Within DFT-r2SCAN, rhombohedral InGa4N3Bi2 (R3m) is found to have an enthalpy of formation of -0.04 eV per atom.
Within DFT-r2SCAN, tetragonal Au2SmGe2 (I4/mmm) is found to have a density of states within about 0.2 eV of the Fermi energy of 1.099 states/eV per atom, a spin polarization near the Fermi level of 73.30 % and a max. atomic spin moment m_s of 5.367 Bohr magnetons.
Ca3Mg6Sb2NAs3 (P31m) was studied in DFT-PBEsol, where its computed minimum vertical band gap equals 1.322 eV.
Within DFT-r2SCAN, monoclinic AlCuSSe (Pc) (P1 order with 50% unlike pairs) is found to have an enthalpy of formation of -0.87 eV per atom.